Within r²SCAN, SnGe5S6 in P2/m is found to have an average distance from the S site to its 6 nearest neighbors of 2.734 Å.